Simulation summary

- 4H-ZnSe in P6_3mc, (0001) in-plane biaxial strain of +2.4%: SevenNet-0 (machine-learned potential) energy relative to the unstrained cell 8.996 meV/atom, mean in-plane stress, positive in tension 2.453 GPa